DFT results

| crystal | space group | system | functional | result |
|---|---|---|---|---|
| SrRu$_2$S$_4$O$_2$ | C2, No. 5 | (001) in-plane biaxial strain of +2%, no out-of-plane cell relaxation | PBEsol | density of electronic states g(E) within roughly 0.2 eV on either side of the Fermi level 0.451 states/eV per atom; E$_{strained}$ − E$_{unstrained}$ 9.422 meV atom⁻¹; average in-plane normal stress (+ tensile, − compressive) 3.999 GPa |
| CdPbSeTe | P3m1 | - | LDA | computed E$_g$^dir 0.881 eV |
| MgCd2Zn4O7 | Cm | - | TASK | computed E$_g$^dir 2.171 eV |
| cubic zinc peroxide | - | +0.5% (110) biaxial strain | r2SCAN | static dielectric constant ε$_0$ 10.0 |